Relaxed structures from a DFT study of Au on Al's site in YAl3N4 (Cm)

They can include metastable forms and reference structures, such as a clean host or a free molecule. Learned potentials proposed many of the starting structures, and made any amorphous part.

A periodic cell (Al26AuN36Y9, charge +2, net moment 2 μB), relaxed in DD-RSH-CAM with forces of up to 0.43 eV/Å left:
72
Lattice="0 -9.8123 0 9.1326 0 5.0285 -8.6343 -4.9061 5.0669" pbc="T T T"
Y -0.042 -9.843 0.045
N 0.18 -8.13 1.241
N 0.134 -4.867 1.257
N 0.32 -1.693 1.435
Al 2.109 -1.621 1.636
Al 1.894 -8.09 1.984
Al 1.837 -4.886 2.01
Al -1.343 -8.104 2.307
Al -1.354 -4.914 2.369
Al -1.292 -1.725 2.406
N -1.486 -9.812 3.092
N 4.695 -8.182 3.4
N -1.192 -6.525 3.374
N 4.703 -4.93 3.393
N -1.226 -3.312 3.48
N 4.515 -1.66 3.475
N 1.518 -7.858 3.78
N -4.679 -9.839 3.861
N 7.164 -6.593 3.946
N -4.585 -6.531 3.931
N 1.294 -4.839 3.916
N -4.642 -3.307 3.863
N 7.144 -3.254 3.944
N 7.157 -0.057 3.966
Au 0.358 -9.75 4.228
Al 0.422 -6.533 4.369
Al -5.511 -4.914 4.37
Al 6.293 -4.928 4.436
Al -5.472 -11.524 4.513
Al -5.432 -8.153 4.453
Al 6.281 -8.2 4.453
Al 6.198 -1.669 4.49
Al 0.157 -3.626 4.642
Y 2.858 -11.387 5.032
Y -2.694 -9.835 4.968
Y -2.664 -6.552 5.004
Y 3.225 -4.932 4.997
Y -2.807 -3.337 5.03
Y 3.243 -8.229 5.05
N -2.632 -11.481 6.316
N 0.972 -10.013 6.306
N 3.705 -9.96 6.26
N -2.614 -8.199 6.342
N 3.312 -3.222 6.272
N -5.784 -11.407 6.447
N -5.741 -8.2 6.442
N 6.05 -8.126 6.418
N 3.357 -6.555 6.362
N -2.559 -4.953 6.4
N -5.739 -4.862 6.407
N 0.084 -6.584 6.516
N 6.004 -4.91 6.45
N 0.07 -3.315 6.538
N 6.15 -1.756 6.451
N -0.159 -9.88 6.853
Al 5.363 -9.869 7.041
Al 5.042 -3.259 7.024
Al 5.067 -6.545 7.073
Al -1.051 -11.631 7.203
Al -1.006 -8.07 7.196
Al -0.899 -4.989 7.196
Al -4.074 -11.458 7.483
Al -4.046 -8.199 7.511
Al 1.894 -6.582 7.472
Al -4.03 -4.92 7.527
Al 1.944 -3.303 7.52
Al 2.63 -9.877 7.731
N 2.113 -11.503 8.495
N 2.106 -8.216 8.476
N 1.954 -4.948 8.487
Y 0.523 -11.413 9.98
Y 0.508 -8.149 10.009

A periodic cell (Al26AuN36Y9, charge +1, net moment 1 μB), relaxed in DD-RSH-CAM with forces of up to 0.18 eV/Å left:
72
Lattice="0 -9.8123 0 9.1326 0 5.0285 -8.6343 -4.9061 5.0669" pbc="T T T"
Y -0.002 -0.004 0.009
N 0.146 -8.149 1.326
N 0.127 -4.909 1.319
N 0.149 -1.67 1.322
Al 1.892 -8.137 2
Al 1.895 -1.68 1.996
Al 1.839 -4.907 2.059
Al -1.381 -8.058 2.343
Al -1.376 -1.756 2.342
Al -1.357 -4.908 2.429
N -1.161 -9.813 3.126
N 4.693 -8.168 3.424
N -1.249 -6.535 3.443
N 4.708 -4.907 3.444
N -1.247 -3.28 3.443
N 4.693 -1.643 3.425
N 1.421 -7.891 3.833
N 1.42 -1.921 3.829
N 1.269 -4.905 3.936
N -4.542 -9.811 3.978
N 7.19 -6.556 3.972
N -4.61 -6.525 3.968
N -4.611 -3.285 3.967
N 7.19 -3.254 3.974
Al 6.303 -8.176 4.444
Al 6.304 -1.635 4.445
Al -5.466 -11.45 4.484
Al -5.467 -8.174 4.484
Al 0.356 -6.47 4.47
Al -5.518 -4.906 4.466
Al 6.309 -4.906 4.473
Al 0.357 -3.344 4.47
Au 0.262 -9.801 4.725
Y -2.589 -9.812 4.98
Y 3.195 -4.904 5.021
Y -2.713 -13.078 5.079
Y 3.213 -11.44 5.064
Y 3.218 -8.189 5.068
Y -2.713 -6.545 5.081
N -2.56 -11.386 6.372
N 3.382 -9.817 6.414
N -2.564 -8.238 6.375
N 3.349 -6.536 6.37
N -2.566 -4.905 6.41
N 3.351 -3.278 6.37
N -5.793 -11.428 6.494
N -5.792 -8.198 6.493
N 6.004 -8.154 6.486
N 0.09 -6.545 6.523
N -5.829 -4.907 6.509
N 6.015 -4.907 6.503
N 0.091 -3.267 6.523
N 6.009 -1.658 6.487
N 0.14 -9.809 6.888
Al 5.081 -9.813 7.125
Al 5.041 -6.522 7.127
Al 5.042 -3.289 7.127
Al -0.882 -11.451 7.194
Al -0.884 -8.172 7.193
Al -0.867 -4.906 7.16
Al -4.035 -11.424 7.504
Al -4.037 -8.202 7.507
Al 1.9 -6.541 7.509
Al -4.048 -4.907 7.516
Al 1.901 -3.274 7.508
Al 1.949 -9.814 7.583
N 2.07 -11.466 8.514
N 2.072 -8.161 8.512
N 1.992 -4.907 8.496
N -1.43 -4.905 9.027
Y 0.52 -11.437 10.048
Y 0.521 -8.192 10.047

A periodic cell (Al26AuN36Y9, net moment 2 μB), relaxed in DD-RSH-CAM with forces of up to 0.12 eV/Å left:
72
Lattice="0 -9.8123 0 9.1326 0 5.0285 -8.6343 -4.9061 5.0669" pbc="T T T"
N 0.159 -8.143 1.285
N 0.144 -4.906 1.318
N 0.161 -1.665 1.291
Al 1.88 -8.14 1.991
Al 1.882 -1.669 1.99
Al 1.852 -4.905 2.055
Al -1.34 -8.129 2.366
Al -1.342 -4.908 2.424
Al -1.338 -1.684 2.37
N -1.338 -9.811 3.21
N 4.692 -8.185 3.432
N -1.231 -6.538 3.423
N 4.701 -4.909 3.435
N -1.232 -3.276 3.424
N 4.693 -1.635 3.433
N 1.402 -7.934 3.813
N 1.409 -1.882 3.819
N 1.28 -4.902 3.933
N -4.575 -9.81 3.984
N 7.166 -6.564 3.982
N -4.605 -6.531 3.963
N -4.606 -3.279 3.963
N 7.169 -3.249 3.984
Al 0.37 -6.488 4.442
Al 0.366 -3.323 4.448
Al -5.474 -11.449 4.489
Al -5.475 -8.174 4.488
Al 6.299 -8.184 4.464
Al -5.506 -4.906 4.462
Al 6.3 -4.906 4.47
Al 6.301 -1.628 4.462
Au 0.354 -9.777 4.727
Y -2.631 -9.817 5.028
Y 3.198 -4.907 5.029
Y 3.211 -11.424 5.059
Y 3.207 -8.199 5.055
Y -2.695 -6.548 5.061
Y -2.698 -3.272 5.06
N -2.56 -11.438 6.394
N 3.378 -9.812 6.421
N -2.56 -8.196 6.395
N 3.357 -6.542 6.367
N -2.567 -4.91 6.396
N 3.359 -3.271 6.367
N -5.783 -11.43 6.497
N -5.784 -8.192 6.497
N 6.007 -8.161 6.481
N 0.099 -6.548 6.525
N -5.813 -4.906 6.495
N 6.018 -4.905 6.497
N 0.099 -3.268 6.526
N 6.01 -1.649 6.481
N 0.099 -9.817 6.949
Al 5.092 -9.81 7.136
Al 5.056 -6.534 7.119
Al 5.057 -3.277 7.12
Al -0.89 -11.457 7.206
Al -0.89 -8.173 7.208
Al -0.869 -4.908 7.151
Al -4.035 -11.444 7.511
Al -4.035 -8.188 7.511
Al 1.902 -6.544 7.504
Al -4.047 -4.91 7.508
Al 1.904 -3.275 7.503
Al 1.934 -9.817 7.585
N 2.07 -11.475 8.513
N 2.067 -8.156 8.512
N 2.01 -4.909 8.482
N -1.432 -4.906 9.018
Y 0.504 -11.426 10.038
Y 0.507 -8.194 10.043
Y 0.503 -4.906 10.084

A periodic cell (Al26AuN36Y9, charge -1, net moment 1 μB), relaxed in DD-RSH-CAM with forces of up to 0.13 eV/Å left:
72
Lattice="0 -9.8123 0 9.1326 0 5.0285 -8.6343 -4.9061 5.0669" pbc="T T T"
Y -0.028 -9.791 0.03
Y -0.033 -6.58 0.021
N 0.416 -8.176 1.304
N 0.181 -4.929 1.339
N 0.181 -1.673 1.275
Al 2.121 -8.111 2.025
Al 1.909 -1.666 1.997
Al 1.895 -4.898 2.071
Al -1.297 -1.679 2.389
Al -1.292 -4.945 2.461
Al -0.341 -8.181 2.933
N -1.174 -9.828 3.286
N 4.626 -8.174 3.327
N 4.742 -4.882 3.424
N -1.211 -3.289 3.425
N 4.736 -1.632 3.423
N -1.061 -6.528 3.518
N 1.359 -7.899 3.809
N 1.43 -1.875 3.795
N -4.575 -9.797 3.94
N -4.598 -6.534 3.925
N 7.176 -9.783 3.954
N 7.139 -6.579 3.999
N 1.348 -4.841 3.965
N -4.589 -3.267 3.987
N 7.176 -3.231 4.005
Al 0.416 -3.289 4.434
Al -5.47 -11.424 4.493
Al -5.463 -8.167 4.478
Al 6.199 -8.182 4.457
Al -5.493 -4.909 4.474
Al 6.318 -4.903 4.481
Al 6.314 -1.611 4.482
Al 0.515 -6.399 4.586
Au 0.443 -10.218 4.962
Y -2.61 -9.791 4.975
Y -2.659 -6.546 4.993
Y 3.251 -4.866 5.035
Y 3.23 -1.659 5.027
Y -2.668 -13.066 5.073
Y 3.206 -8.198 5.064
N 5.61 -8.19 6.253
N -2.529 -11.395 6.372
N 3.244 -9.873 6.398
N -2.542 -8.172 6.357
N 3.253 -6.497 6.352
N -2.528 -4.923 6.364
N 3.369 -3.263 6.419
N -5.691 -11.371 6.48
N -5.757 -8.187 6.483
N -5.723 -4.937 6.487
N 6.029 -4.928 6.515
N 6.019 -1.631 6.5
N 0.118 -6.518 6.591
N 0.111 -3.263 6.565
N 0.043 -9.775 7.032
Al 4.997 -9.782 7.07
Al 4.99 -6.584 7.056
Al 5.077 -3.273 7.148
Al -0.897 -11.443 7.241
Al -0.902 -8.137 7.227
Al -0.862 -4.89 7.174
Al -3.998 -11.402 7.485
Al -4.008 -8.17 7.487
Al 1.88 -6.52 7.546
Al -4.008 -4.931 7.476
Al 1.904 -3.263 7.545
Al 1.888 -9.822 7.618
N 2.07 -8.149 8.531
N 1.999 -4.895 8.541
N 2.03 -11.465 8.58
Y 0.518 -8.217 10.054

A periodic cell (Al26AuN36Y9, charge -2), relaxed in DD-RSH-CAM with forces of up to 0.30 eV/Å left:
72
Lattice="0 -9.8123 0 9.1326 0 5.0285 -8.6343 -4.9061 5.0669" pbc="T T T"
Y -0.013 -9.82 0.087
N 0.139 -8.115 1.341
N 0.112 -4.916 1.305
N 0.141 -1.713 1.338
Al 1.871 -8.092 2.071
Al 1.815 -4.914 2.061
Al 1.871 -1.734 2.072
Al -1.445 -8.124 2.323
Al -1.444 -1.706 2.319
Al -1.353 -4.915 2.446
N -1.776 -9.822 2.927
N 4.679 -8.189 3.403
N -1.276 -6.561 3.437
N -1.277 -3.267 3.436
N 4.681 -1.641 3.402
N 4.681 -4.915 3.456
N 1.483 -7.807 3.884
N 1.182 -4.911 3.921
N 1.478 -2.01 3.884
N 7.196 -9.821 3.994
N 7.143 -6.571 3.997
N -4.615 -6.53 3.976
N -4.614 -3.297 3.976
N 7.144 -3.259 3.998
N -4.516 -9.821 4.08
Au 0.939 -9.814 4.178
Al -5.457 -11.434 4.509
Al -5.454 -8.208 4.509
Al 6.269 -8.175 4.453
Al 0.356 -6.507 4.452
Al -5.53 -4.914 4.498
Al 6.279 -4.915 4.493
Al 0.356 -3.316 4.451
Al 6.27 -1.655 4.452
Y -2.458 -9.816 4.997
Y 3.101 -4.918 4.985
Y -2.717 -13.091 5.084
Y 3.28 -11.451 5.126
Y 3.28 -8.194 5.13
Y -2.717 -6.558 5.085
N -2.557 -11.431 6.395
N -2.556 -8.213 6.399
N 5.926 -8.067 6.392
N 3.313 -6.486 6.395
N -2.57 -4.916 6.415
N 3.311 -3.347 6.392
N 5.924 -1.762 6.391
N -5.793 -11.422 6.498
N 3.45 -9.824 6.517
N -5.795 -8.219 6.498
N -5.833 -4.914 6.495
N 6.011 -4.915 6.519
N 0.077 -6.55 6.572
N 0.076 -3.28 6.572
N 0.084 -9.823 7.055
Al 5.016 -6.506 7.116
Al 5.015 -3.324 7.114
Al -0.886 -11.429 7.233
Al 5.269 -9.819 7.23
Al -0.884 -8.216 7.234
Al -0.877 -4.916 7.192
Al -4.046 -11.436 7.502
Al -4.048 -8.207 7.502
Al 1.879 -6.54 7.537
Al -4.081 -4.915 7.5
Al 1.88 -3.292 7.536
Al 1.92 -9.823 7.583
N 2.083 -11.49 8.54
N 2.083 -8.154 8.542
N 1.966 -4.915 8.547
Y 0.492 -11.44 10.026
Y 0.492 -8.203 10.029

A periodic cell (Al26AuN36Y9, charge -3, net moment 1 μB), relaxed in DD-RSH-CAM with forces of up to 0.26 eV/Å left:
72
Lattice="0 -9.8123 0 9.1326 0 5.0285 -8.6343 -4.9061 5.0669" pbc="T T T"
Y -0.004 -9.813 0.087
N 0.144 -8.099 1.323
N 0.128 -4.907 1.266
N 0.142 -1.715 1.319
Al 1.822 -4.905 2.042
Al 1.876 -8.092 2.067
Al 1.871 -1.714 2.069
Al -1.448 -8.115 2.296
Al -1.453 -1.696 2.289
Al -1.324 -4.903 2.428
N -1.898 -9.812 2.814
N 4.686 -8.191 3.394
N -1.258 -6.551 3.405
N -1.26 -3.253 3.405
N 4.684 -1.621 3.393
N 4.671 -4.907 3.469
N 1.566 -7.812 3.858
N 1.159 -4.898 3.9
N 1.544 -1.964 3.864
N 7.202 -9.815 3.997
N 7.121 -6.573 4.003
N -4.566 -6.514 3.99
N -4.567 -3.299 3.986
N 7.122 -3.244 4.001
N -4.519 -9.812 4.077
Al 6.265 -8.169 4.449
Al 0.385 -6.552 4.404
Al 0.385 -3.252 4.404
Al 6.264 -1.649 4.447
Al -5.42 -11.436 4.527
Au 0.524 -9.789 4.533
Al -5.42 -8.19 4.529
Al -5.498 -4.907 4.508
Al 6.274 -4.908 4.498
Y -2.414 -9.814 4.967
Y 3.068 -4.917 4.97
Y -2.663 -13.068 5.084
Y 3.278 -11.444 5.13
Y 3.283 -8.19 5.134
Y -2.66 -6.566 5.087
N -2.552 -11.404 6.401
N -2.555 -8.228 6.405
N 5.904 -8.034 6.364
N 3.322 -6.47 6.393
N -2.553 -4.91 6.405
N 3.317 -3.354 6.387
N 5.901 -1.783 6.361
N -5.772 -11.414 6.496
N 3.458 -9.819 6.518
N -5.776 -8.208 6.499
N -5.835 -4.906 6.502
N 6.026 -4.907 6.519
N 0.089 -13.081 6.595
N 0.091 -6.544 6.597
Al 5.026 -6.488 7.111
Al 5.023 -3.328 7.107
Al -0.876 -11.408 7.241
Al 5.29 -9.813 7.224
Al -0.874 -8.225 7.237
Al -0.862 -4.908 7.198
N 0.135 -9.818 7.345
Al -4.04 -11.427 7.507
Al -4.042 -8.198 7.508
Al 1.9 -6.529 7.543
Al -4.071 -4.906 7.489
Al 1.899 -3.287 7.542
Al 1.992 -9.815 7.652
N 2.139 -11.513 8.562
N 2.14 -8.116 8.563
N 1.996 -4.907 8.559
Y 0.492 -11.423 9.979
Y 0.491 -8.203 9.978
